B-doped wurtzite GaN with B on 4.17% of cation sites, (0001) film at -1% biaxial strain, one quasi-random Ga46B2N48 cell, uniform polarization reversal through the layered hexagonal structure
functional: r2SCAN
remark: not checked against measurements
ferroelectric switching barrier: 566.7 meV per formula unit
energy of the switched state relative to the initial state, with the dopant sites unchanged: 0.0 meV per formula unit

β-trisilicon tetranitride, H at an interstitial site adjacent to a N vacancy defect, charge -1, spin 1/2, on the N site with 3 Si at a mean 1.74 Å, about C1 symmetry, nucleus: Si with 3 N at 1.79 to 1.82 Å, 2.79 Å from the atom with the most spin
functional: HSE06
remark: this charge is never the stable one
site spin magnetisation (Voronoi-cell integration): 0.133 electrons
Ns↑ − Ns↓ in the atom's PAW sphere: -0.004 electrons
Np↑ − Np↓ in the atom's PAW sphere: 0.017 electrons
d-orbital spin population in the atom's PAW sphere: 0.022 electrons

the reaction SiH2F* → SiHF* + H* on Si-terminated hexagonal MoSi2(10-11)
functional: harmonic transition-state theory on r²SCAN+rVV10//rev-vdW-DF2
remark: the same calculation in rev-vdW-DF2 missed its lab check on barriers
lg(k_rev/s⁻¹) at 300 °C, site-normalised, unit coverages: 7.1

two H sitting in one O vacancy of amorphous In-Ga-Zn oxide having In:Ga:Zn = 2:1:3, 7 sampled sites that can trap electrons, Fermi level at the conduction band minimum
functional: HSE06 (relaxed in HSE06)
remark: a learned potential made the glass; not checked against measurements
percentage of sites with q = +2 as the lowest-energy charge state: 100 %